Scandium-site sodium in CrB-type ScSi (1 out of 14) was studied in HSE06, where its substitutional energy equals 2.60 eV.
A substitutional antimony impurity at the boron site (Sb_B) in magnesium boron nitride (Mg3BN3) (P4/mmm) (1-in-8 replacement) was studied in r2SCAN, where its substitutional energy equals 6.25 eV.
Within LDA, a substitutional sulfur impurity at the bromine site (S_Br) (next to 2 Mg and 1 Ni) in Mg2NiBr6 (C2/m) (1-in-18 replacement) (remark: doubtful: it includes the strain energy of another functional's geometry) is found to have a substitutional energy of 1.87 eV.
Within PBEsol, a substitutional osmium impurity at the iron site (Os_Fe) in MnFePt4Ga2 (P4/mmm) (1-in-4 replacement) is found to have a substitutional energy of 1.74 eV.
Within optB88-vdW, Sb substituting for Nb in Nb (Im-3m) (1 in 54) (remark: doubtful: it includes the strain energy of another functional's geometry) is found to have a substitutional energy of -0.59 eV.
Within MACE-MPA-0 (machine-learned potential), a substitutional gallium impurity at the aluminum site (Ga_Al) (7-fold site) in SrZn2Al5 (Immm) (1-in-20 replacement) is found to have a substitutional energy of -0.12 eV.
A substitutional fluorine impurity at the oxygen site (F_O) (3-fold site) in gadolinium niobate (GdNbO4) (C2/c) (1-in-16 replacement) was studied in PBEsol, where its substitutional energy equals 0.47 eV.
Within LDA, Ir substituting for Sn in A15 Mo3Sn (Pm-3n) (1 in 8) (remark: doubtful: it includes the strain energy of another functional's geometry) is found to have a substitutional energy of -0.34 eV.